Calculated properties

Crystal & Space group & Case & Theory & E_vac − E_CBM [eV] \\
\hline
orthorhombic cadmium monoantimonide (010) & Pbca & thickness t = 8.3 Å & vdW-DF-cx & 3.82 \\